Simulation summary

Task: estimate the HSE result for SrAuIn [Pnma, orthorhombic] (r²SCAN meta-GGA geometry, axes labelled c, a, b from longest to shortest).
Answer: mean Fermi velocity 6.74 ×10⁵ m/s

Q: What does r²SCAN+rVV10 give for Co(CO)3(NO) adsorbate on the clean (111) surface of copper (undissociated, 1.14 molecules/nm²)?
A: The deformation energy of the surface is 0.16 eV, the deformation energy of the adsorbate is 2.42 eV, the interaction energy of the deformed adsorbate and surface is -3.69 eV and the nonlocal dispersion term of the adsorption energy is -0.65 eV.

Q: What does PBEsol ΔSCF on r²SCAN+rVV10 geometries give for a C atom (bonded to H and 2 C; one of 5 alike) of intact adsorbed aniline on fluorinated (-111) face of monoclinic-phase HfO2 carrying 18.3 fluorine atoms per square nanometer (coverage 0.76 × 10¹⁴ cm⁻²) (remark: not checked against measurements; the surface is metastable, as it has a lower form; a bond of the surface opens)?
A: The core-level C 1s binding-energy shift (relative to C bonded to H and 2 C in gaseous aniline, 1.39 and 1.40 Å from its heavy neighbours) is 0.80 eV.

Q: What does r²SCAN on r²SCAN+rVV10 geometries give for a C atom (bonded to 2 N, and to Si of the surface) of intact adsorbed 1,3-dimethylimidazol-2-ylidene on Cl-terminated Si(100)-(2×1) (one Cl per dimer atom) (coverage 0.85 × 10¹⁴ cm⁻²) (remark: a bond of the surface opens; less sure, as electrons probably drifted into a level that the hole pulls down)?
A: The Bader charge of C (with the core hole, counting its charge) is -0.36 e and the adsorbate's gain of Bader electrons with the core hole (which overstates the charge transfer) is 0.31.